1. H-terminated Si(001)-(2×1) except at the reaction site, reaction SiH4(g) → SiH3* + H* (dissociative adsorption) at neighbouring atoms of two dimers in one row (bare Si and bare Si), 2.36 nm² cell: r²SCAN+rVV10 (remark: the saddle may be that of another motion) R(Si-Si) in the transition-state geometry, new bond 3.40 Å, TS distance between the H and Si atoms that become bonded 1.88 Å, R(Si-H) in the transition-state geometry, bond broken 1.58 Å, lower bound on the imaginary frequency of the transition state 45 cm-1